DFT results

optB88-vdW//rev-vdW-DF2 predicts that H2O(a) + I(a) → HI(a) + OH(a) on tetragonal WSi2(112) (Si-terminated) (remark: not checked against measurements) has a ΔEr (each adsorbed species calculated separately) of 0.28 eV. r2SCAN+rVV10 gives the ligand transfer O* + BF3 → O-BF2* + F*, which hands F to a top Hf atom (originally bonded to 6 O) on m-HfO2(-111), clean surface (1.31 nm² supercell) (remark: not checked against measurements; the ligand ends on another atom) a lowest reaction energy found among the sites, separated reactants to product of -2.37 eV.